Ru(0001), with a quarter layer of O in hcp hollows (2×2), I atom (bonded to Hf) of intact adsorbed HfI4, coverage 0.99 per nm² by PBEsol ΔSCF on r2SCAN+rVV10 geometries (remark: its lab check passed, but had no case like this; partly dissociated, with a bond stretched by over 18%; a bond of the surface opens) → E_B(I 3d5/2) (E_F = 0, calibrated to one experimental line) 619.23 eV
O-covered Ir(111) (0.25 ML, fcc sites, 2×2), I atom (bonded to 3 Ir of the surface) of reacted SiH2I2 (split into HISi (on Ir and O), OH (with O from the slab, with no bond to the surface) and I (on Ir)), at a coverage of 0.98/nm² by RPBE ΔSCF on r2SCAN+rVV10 geometries (remark: its lab check passed, but had no case like this; other products may be lower) → E_B(I 3d5/2) (E_F = 0, calibrated to one experimental line) 619.47 eV
bare alpha-Al2O3 (0001), I atom (bonded to Al of the surface) of reacted SiI4 (split into I3Si (on Al and O) and I (on Al)), at a coverage of 0.73/nm² by r2SCAN ΔSCF on r2SCAN+rVV10 geometries (remark: its lab check passed, but had no case like this; other products may be lower) → I 3d5/2 XPS binding energy referred to the vacuum level of the surface before adsorption and calibrated to a single measured peak 624.81 eV
bare NiSi(010), in the setting Pnma, whose b is the shortest axis, I atom (bonded to Si, and to Si of the surface) of intact adsorbed SiH2I2, coverage 0.89 per nm² by RPBE ΔSCF on r2SCAN+rVV10 geometries (remark: its lab check passed, but had no case like this; the thin slab distorts; the surface is metastable, as it has a lower form; partly dissociated, with a bond stretched by over 18%; at best metastable, as a reacted form is lower) → E_B(I 3d5/2) (E_F = 0, calibrated to one experimental line) 619.90 eV
clean Cu(111), I atom (in ISi; bonded to Si) of reacted SiI4 (split into ISi (on Cu) and 3 × I (on Cu)), at a coverage of 1.14/nm² by RPBE ΔSCF on r2SCAN+rVV10 geometries (remark: its lab check passed, but had no case like this; other products may be lower; a charge-transfer final state, so the main line may lie higher) → E_B(I 3d5/2) (E_F = 0, calibrated to one experimental line) 619.64 eV
NiAl(110) (clean surface), I atom (bonded to 2 Ni and Al of the surface; one of 3 alike) of reacted SiI4 (split into Si (on Al and Ni) and 4 × I (on Al and Ni)), at a coverage of 1.08/nm² by PBEsol ΔSCF on r2SCAN+rVV10 geometries (remark: its lab check passed, but had no case like this; other products may be lower) → E_B(I 3d5/2) (E_F = 0, calibrated to one experimental line) 619.95 eV
bare Si(100) in the p(2×2) buckled-dimer reconstruction, I atom (bonded to Si of the surface) of reacted HI (split into I (on Si) and H (on Si)), at a coverage of 0.85/nm² by PBEsol ΔSCF on r2SCAN+rVV10 geometries (remark: its lab check passed, but had no case like this; other products may be lower) → I 3d5/2 XPS binding energy referred to the vacuum level of the surface before adsorption and calibrated to a single measured peak 624.53 eV
α-cristobalite SiO2(101) with 4.9 single silanols per nm², I atom (in HHfI2O; bonded to Hf; one of 2 alike) of the adsorbed product of the step O-HfI3* + H2O → O-HfI2(OH)* + HI (earlier: HfI4 binds at O-H and loses I as HI), coverage 0.61 per nm² by HSE06 ΔSCF on r2SCAN+rVV10 geometries (remark: its lab check passed, but had no case like this; the product may have lower forms) → I 3d5/2 XPS binding energy referred to the vacuum level of the surface before adsorption and calibrated to a single measured peak 625.37 eV
β-Si3N4 (0001) facet functionalized with NH2 at 6.0/nm² and NH at 6.0/nm², I atom (in H7HfIN3Si; bonded to Si) of the adsorbed product of the step Hf-N-H* + SiH2I2 → Hf-N-SiH2I* + HI (earlier: HfCl4 binds at N-H and loses Cl as HCl, then NH3 replaces the grafted group's Cl with NH2, releasing HCl (three times)), at a coverage of 0.67/nm² by PBEsol ΔSCF on r2SCAN+rVV10 geometries (remark: its lab check passed, but had no case like this; the product may have lower forms) → I 3d5/2 XPS binding energy referred to the vacuum level of the surface before adsorption and calibrated to a single measured peak 623.95 eV
RuAl(110) (clean surface), I atom (bonded to 2 Ru and Al of the surface) of reacted TiI4 (split into I3Ti (on Al and Ru) and I (on Al and Ru)), at a coverage of 1.00/nm² by r2SCAN ΔSCF on r2SCAN+rVV10 geometries (remark: its lab check passed, but had no case like this; other products may be lower) → E_B(I 3d5/2) (E_F = 0, calibrated to one experimental line) 619.62 eV
Si-terminated bare CoSi2(111) surface (outermost trilayer Si-Co-Si), I atom (bonded to Si, and to Co of the surface) of intact adsorbed SiH2I2, at a coverage of 0.91/nm² by r2SCAN ΔSCF on r2SCAN+rVV10 geometries (remark: its lab check passed, but had no case like this; at best metastable, as a reacted form is lower) → E_B(I 3d5/2) (E_F = 0, calibrated to one experimental line) 620.46 eV
Mo(110), with half a layer of O in threefold hollows (2×1), I atom (bonded to Si) of intact adsorbed SiH2I2, coverage 0.89 per nm² by RPBE ΔSCF on r2SCAN+rVV10 geometries (remark: its lab check passed, but had no case like this; at best metastable, as a reacted form is lower) → E_B(I 3d5/2) (E_F = 0, calibrated to one experimental line) 620.49 eV
bare monoclinic ZrO2(-111), I atom (in H2ISi; bonded to Si, and to Zr of the surface) of reacted SiH2I2 (split into H2ISi (on O and Zr) and I (on Zr)), coverage 0.75 per nm² by HSE06 ΔSCF on r2SCAN+rVV10 geometries (remark: its lab check passed, but had no case like this; other products may be lower) → I 3d5/2 XPS binding energy referred to the vacuum level of the surface before adsorption and calibrated to a single measured peak 625.54 eV